Computed values

formula & system & method & remark & core-level Ru 3d5/2 binding-energy shift (relative to the substrate's own line) [eV] & initial-state part of the Ru 3d5/2 shift (relative to the substrate's own line) [eV] & final-state (screening) part of the Ru 3d5/2 shift (relative to the substrate's own line) [eV] \\
\hline
bare RuAl(110) & surface Ru atom (bonded to H, 6 Al and 4 Ru, and to Al of the adsorbate; 0.1 Å above the adsorbate-free surface's top heavy atom) beside intact adsorbed AlHMe2, coverage 1.00 per nm² & r2SCAN ΔSCF on r2SCAN+rVV10 geometries & its lab check passed, but had no case like this; partly dissociated, with a bond stretched by over 18%; at best metastable, as a reacted form is lower & 0.29 & 0.25 & 0.04 \\